| Formula | Space group | Case | Method | Remark | Result |
|---|---|---|---|---|---|
| wurtzite GaN with 8.33% Mg and 8.33% Si on the cation sublattice | - | stress-free, one quasi-random Ga40Mg4Si4N48 cell, uniform polarization reversal through the layered hexagonal structure | DFT-LDA | the same calculation in r2SCAN+rVV10 missed its lab check; real films switch at far lower fields | intrinsic coercive field from the maximum slope of the switching path, forward 41.9 MV/cm; homogeneous-switching coercive field from the path's steepest slope, backward 42.5 MV/cm |
| SiH4 on O-precovered Mo(110) (10.7 O/nm²) | - | 1.12 nm² cell | rev-vdW-DF2 | an adsorbed state may be short-lived; it may split as it lands; the layer has a lower arrangement that the search missed | sum of net atomic Bader charges over the adsorbate 0.02 e; adsorbate-induced work function change -0.33 eV; highest unscaled harmonic adsorbate frequency ω_max 2199 cm^-1 |
| Si–Si cleavage through HF-assisted water attack on SiH(SiH3)2-SiH3 (a molecular model of silicon) in aqueous solution | - | 3 further explicit waters, etchant at 1 mol/L, direct path with no adduct | PBE0-D3(BJ)/SMD//B3LYP-D4 | this method missed its lab check | G_rel of the reactant complex (RC) at 25 °C, with the infinitely separated reactants set to zero 29.6 kJ mol⁻¹; transition-state free energy relative to infinitely separated reactants at 25 °C (Si–O bond forms as Si–Si bond breaks, with 5 H transfers) 151.3 kJ mol⁻¹; Gibbs free energy of the product complex relative to the separated reactants at 25 °C -4.7 kJ mol⁻¹ |
| elementary step CCHCHCCHCO* + * → CHCCHCHC* + CO* on Ir(111) | - | - | harmonic transition-state theory on rev-vdW-DF2 | this method missed its lab check on barriers | log10(k_f/s⁻¹) at 200 °C 8.8; log10(k_f/s⁻¹) at 300 °C 9.7; log10(k_f/s⁻¹) at 400 °C 10.3; log10 of the reverse reaction rate per site in s⁻¹ at unit coverages and 300 °C 0.4 |
| gas-phase oxidative addition RhCp + CH4 → RhH(CH3)Cp | - | - | ωB97X-D3(BJ) | - | distance in the product between the formerly bonded C and H atoms 2.32 Å; Mayer bond order of the broken C-H bond in the product 0.07; length of the newly formed Rh–C bond in the product 2.02 Å; Mayer bond order of the new Rh-C bond in the product 0.97; length of the newly formed Rh–H bond in the product 1.55 Å; Mayer bond order of the new Rh-H bond in the product 0.87 |
| α-Al2O3 | R-3c | Mg on Al's site next to interstitial H, charge +1, spin 1/2, about C1 symmetry, nucleus: Mg with 6 O at 1.89 to 2.22 Å, part of the defect, 3.34 Å from the atom with the most spin | PBEsol on HSE06 geometries | this charge is never the stable one | C_Q(²⁵Mg) 13.5 MHz; ∫(ρ↑ − ρ↓) dV over the atom's Voronoi cell 0.000 electrons |
| a vacancy of O at the 180° domain wall on (11-20) in R3c LiNbO3 | - | the Y wall, charge +2, defect at (0.25, 0.625, 0.875) of the non-polar parent's rhombohedral cell, one defect per 82 Å² of wall | LDA on r²SCAN+rVV10 geometries | not checked against measurements; uncorrected for its images' field, which can attract the wall | energy of attraction between the defect and the domain wall (negative if they repel) 0.064 eV; magnitude of ΔE between the domains on either side of the wall 0.011 eV |
| D022 VNi3 | I4/mmm, No. 139 | - | TASK | not checked against measurements | spin-summed Fermi surface area 25.5 Å⁻²; v_F (Fermi-surface average) 3.92 ×10⁵ m/s; density of states at the Fermi level 0.516 states/(eV atom) |
| amorphous SiOₓ with x = 1.5 (modelled as Si44O66) | - | reaction Si-Si + NH3 → Si-NH2 + H-Si of one molecule with one Si-Si bond, at one 2.34 Å bond picked as typical, with the attacked Si bonded to 2 O and 2 Si, and the leaving Si to 4 Si at angles of 96°, 97° and 104° to the bond | PBE0-D3(BJ) on r²SCAN+rVV10 geometries | the glass is a bond-switching model | computed zone-center band gap of the bare supercell before adding the molecule 5.01 eV; computed E_g(Γ) of the cell in the reactant complex 4.71 eV; computed cell bandgap at the Γ point after the reaction 5.11 eV |
| aluminum-doped o-HfO2 (Pbcn), dopant content 6.25% of cation sites, compensating oxygen-vacancy content 1.56% of oxygen sites | - | clamped to the polar phase's (001) plane at -1% biaxial strain, in its own lowest orientation, one quasi-random Hf30Al2O63 cell | HSE06 on r²SCAN+rVV10 geometries | not checked against measurements | computed band gap (counting any defect levels) 5.56 eV |
| O at the coincidence interface of Ru(0001) with O-terminated α-quartz SiO2(0001) | - | one solute atom per 0.82 nm², matched at 13:4 surface cells, rotated by 13.9°, SiO2 strained by -0.9% and -0.9% | r²SCAN | this method missed its lab check; an idealized interface, with no sites tried inside the SiO2; the fracture surfaces are metastable; the bare oxygen-rich face may have a lower form | free-surface minus interface segregation energy per solute atom (Rice-Wang, negative = embrittling), with the solute on the Ru fracture surface -0.89 eV; work of separation with solute minus that without, per area (solute on the Ru side of the fracture) -0.17 J/m^2 |
| hydroxylated monoclinic-phase HfO2 (-111), OH site density 2.3 per nm² terminal plus 2.3 per nm² bridging | - | reaction O-H* + AlEt3 → O-AlEt2* + C2H6 (first ligand exchange), 1.31 nm² cell | RPBE//r²SCAN+rVV10 | not checked against measurements; includes a rearrangement after desorption; other bonds change too | desorption energy of the gaseous product -0.62 eV |
| tetragonal (P42/nmc) Hf0.5Zr0.5O2 with Ti on 18.8% of the cation sites | - | stress-free, one quasi-random Hf13Zr13Ti6O64 cell | HSE06 on r²SCAN+rVV10 geometries | the same calculation in r2SCAN+rVV10 missed its lab check; the tetragonal cell is distorted, and is tetragonal only on average | total energy difference with respect to the polar Pca2_1 polymorph -1.1 meV per formula unit |
| amorphous SiO2 surface bearing 4.1 OH groups per nm² | - | octylphosphonic acid adsorbed, 2.90 nm² cell | transition-state theory on ωB97M-V//r²SCAN+rVV10 | not checked against measurements; one patch of a glass that a learned potential made; the slab has a lower form | Arrhenius E_a for molecular desorption at 250 °C 1.70 eV; common logarithm of k_des in s⁻¹ for the molecularly adsorbed species leaving intact at 150 °C 1.0; common logarithm of k_des in s⁻¹ for the molecularly adsorbed species leaving intact at 250 °C 4.9; common logarithm of k_des in s⁻¹ for the molecularly adsorbed species leaving intact at 350 °C 7.5; common logarithm of k_des in s⁻¹ for the molecularly adsorbed species leaving intact at 450 °C 9.4 |
| F_O defect in a-In-Ga-Zn-O with a cation ratio of In:Ga:Zn = 4:1:1 | - | at an O site originally bonded to Ga at 1.85 Å, Ga at 1.87 Å, In at 2.13 Å | DD-PBE0 | a learned potential made the glass; not checked against measurements; one site in one model | O vacancy filling energy relative to ½F2 (q = 0 empty, q = +1 filled, E_F at the CBM, negative if exothermic) -4.19 eV; O vacancy filling energy relative to ½F2 (q = +2 empty, q = +1 filled, E_F at the CBM, negative if exothermic) -4.12 eV |
| gas-phase oxidative addition Ru(cod)(CO)2 + NH3 → RuH(NH2)(cod)(CO)2 | - | cod: 1,5-cyclooctadiene | ωB97X-D3(BJ) | - | Hirshfeld charge of Ru in the first reactant 0.24 e; reacting N-H bond distance in reactant 2 1.01 Å; Mayer's bond order for the reacting nitrogen-hydrogen bond in the second-listed reactant 1.00; Hirshfeld charge on N in the second reactant -0.33 e |
| H/diamond(111) (one H on each outermost C) | - | band of the skeletal bend at Mo bonded to C, Cl and two O (mixed with the Mo-Cl stretch of Cl bonded to Mo; one mode per cell) at the reacting site after the step C-H* + MoO2Cl2 → C-MoO2Cl* + HCl, 0.9 nm² cell | r²SCAN+rVV10 | the product may have lower forms; less sure, as it couples to atoms that were held | harmonic vibrational wavenumber ν̃ 355 cm^-1; ν̃_harm with H replaced by ²H 355 cm^-1 |
| orthorhombic nickel monosilicide | Pnma, No. 62 | Fe solute, rich limits set by the pure elements or spontaneous vacancies, ignoring other compounds | r²SCAN | this method missed its lab check; this route is in doubt | equilibrium E_a for Ni-vacancy-assisted diffusion from the ground-state site, Ni-rich 4.50 eV; equilibrium activation energy for diffusion by the Ni vacancy mechanism, relative to its most stable site (Si-rich limit) 3.55 eV |
| electron-impact cracking of SnI2 gas to SnI⁺ + I + 2e⁻ | - | - | PBE0-D3(BJ)//ωB97X-D3(BJ) | not checked against measurements | thermodynamic threshold energy at 0 K 9.71 eV |
| the aqueous conversion of [Co(S2O3)(H2O)5] (octahedral, quartet, ligand bound by 1 S) to [Co(S2O3)(H2O)3] (trigonal bipyramidal, quartet, ligand bound by 1 S and 1 sulfuryl O) | - | balanced by liquid water; ligand, in any protonation state: thiosulfate | r²SCAN-D4/SMD//B3LYP-D4 with no outer waters | not checked against measurements | change in standard Gibbs free energy at 25 °C 7.9 kJ mol⁻¹ |
| cubic aluminium | Fm-3m, No. 225 | defect pair of interstitial oxygen and off-center fluorine substituting for aluminum, 108-site supercell, 2.67 Å apart, sharing no host neighbours, F beside 3 Al, O beside 3 Al | r²SCAN | not checked against measurements; may include binding to the vacancy beside F; the interaction reaches far, so further shells and periodic images may matter | binding energy of the complex (positive if association is favoured) 0.278 eV |
| HCl + bare TiN(111) (Ti-terminated) system | - | coverage 1.08 per nm², intact | vdW-DF2 | at best metastable, as a reacted form is lower in r2SCAN+rVV10 | length of the shortest adsorbate-to-surface Cl-Ti bond 2.73 Å |
| amorphous mixed oxide of indium, gallium and zinc in the atomic proportions 3:1:2 | - | Ga atom (neighbours O at 1.80, 1.85 and 1.87 Å; nearest metal Zn at 2.78 Å; 1.67 Å from the defect) with the most spin in its sphere at an O vacancy (charge +1; the missing O was bonded to 2 In and 1 Ga; nearest metals Ga at 1.7 Å, In at 2.2 Å, In at 2.4 Å, Ga at 3.2 Å and Zn at 3.4 Å) | r²SCAN | a learned potential made the glass; it may ionize in a larger cell; this form is never the stable one in HSE06 | N_s↑ − N_s↓ in the atom's PAW sphere 0.063 electrons; p contribution to the atom's net spin in its projector augmented-wave (PAW) sphere 0.085 electrons; net spin of d character in the atom's projector augmented-wave sphere 0.011 electrons |
| post-abstraction complex for WOF4 + H → WOF3 + HF (gas phase) | - | doublet | ωB97X-D3(BJ) | - | tungsten–fluorine distance for the bond that the reaction cleaves 2.27 Å; Mayer bond order of the reaction's scissile W–F bond 0.26; r_H–F (bond formed during the reaction) 0.95 Å; Mayer bond order for the hydrogen–fluorine bond established in the course of the reaction 0.89 |
| clean Ru(0001) | - | C atom (bonded to H, 2 C and Hf; one of 5 alike) of intact adsorbed HfCp2Me2, coverage 0.99 per nm² | PBEsol ΔSCF on r²SCAN+rVV10 geometries | not checked against measurements; at best metastable, as a reacted form is lower; a charge-transfer final state, so the main line may lie higher | core-level C 1s binding-energy shift (relative to C bonded to H, 2 C and Hf in gaseous HfCp2Me2, after adding the adsorbate-free surface's work function) 0.15 eV |
| InAs:Si (F-43m, N_Si = 5.6×10²⁰ cm⁻³, 3.12% of As sites) | - | periodic array of neutral dopants, at the undoped r2SCAN+rVV10 lattice, no spin-orbit coupling | LAK on r²SCAN geometries | not checked against measurements | computed E_g (undoped host) 0.588 eV |
| nitrided SiO2/Si(001) | - | Si dangling bond (backed by three Si) with added F (charge 0; 0.6 Å into the Si from the interface; nearest its centre are F at 0.8 Å, Si at 0.8 Å and Si at 2.7 Å) in a stack | PBEsol on HSE06 geometries | atoms' shifts narrowly missed their lab check; one small model of the interface | change in initial-state Si 2p binding energy caused by the defect at one atom 4.1 Å from its centre 0.03 eV; defect-induced Si 2p BE shift without final-state effects (one atom 4.3 Å from the defect center, lower signed value of the 2 site types there) 0.00 eV; defect-induced Si 2p core-level binding energy shift (initial-state approximation, single atom at 4.3 Å from the defect centre, higher-valued of 2 groups there) 0.06 eV; change in initial-state Si 2p binding energy caused by the defect at one atom 4.4 Å from its centre 0.01 eV |
| gas-phase protolysis Rh(Me-amd)(CO)2 + CH3OH → Rh(CH3O)(CO)2 + HMe-amd | - | HMe-amd: N,N'-dimethylacetamidine, Me-amd: N,N'-dimethylacetamidinate | PBE0-D3(BJ)//ωB97X-D3(BJ) | the same calculation in ωB97M-V missed its lab check on activation energies; the saddle lies below the separated products | enthalpy of activation at 298 K (singlet pathway, from separated reactants) 16.8 kJ mol⁻¹ |
| Ru/o-Hf0.5Zr0.5O2/Ru stack in short circuit ((111)-oriented Pca2_1 film, (0001)-oriented metal) | - | 6 cation planes thick, ordered alloy, hcp Ru strained to fit the film, abrupt single-domain model, polarization counted from cubic fluorite, with 1/4 O added for each outermost cation at its top interface, at the bottom electrode | PBEsol on r²SCAN+rVV10 geometries | the same calculation in r2SCAN+rVV10 missed its lab check; includes any change in the interface's bonding | electron barrier with polarization pointing away from the electrode minus that with it pointing toward the electrode -0.17 eV |
| HCl on GaN(0001) carrying F at a 3:4 ratio to the top Ga atoms | - | coverage 0.95 per nm², reacted: split into Cl (on Ga) and H (on F), 1 Cl-H bond opened | r²SCAN+rVV10 | not checked against measurements; the slab has an unscreened polarization field; other products may be lower | adsorption energy with surface reaction, referenced to the gas-phase molecule (exothermic negative) -1.53 eV |
| MnP-type IrSi | Pnma | - | r²SCAN | not checked against measurements; the lattice has imaginary phonons at 295 K in one or more functionals | spin-summed Fermi surface area 18.1 Å⁻²; v_F (Fermi-surface average) 5.06 ×10⁵ m/s; density of states at the Fermi level 0.327 states/(eV atom) |
| aqueous cleavage of the Si-Si bond of Si(OH)-Si at a corner of a ten-atom cage cut from silicon and capped with H, as on a (111) face (a cluster model of silicon) by HF | - | 3 further explicit waters, etchant at 1 mol/L, associative path | PBE0-D3(BJ)/SMD//B3LYP-D4 | this method missed its lab check; no saddle was found, so a constrained structure stands in for it | ΔG‡ of TS2 (Si–Si scission, 25 °C) measured from the separated reactants 92.7 kJ mol⁻¹ |